DFT results

We ran HSEsol on a freestanding sheet of La2SSe2 and found that its calculated E_gap is 3.02 eV.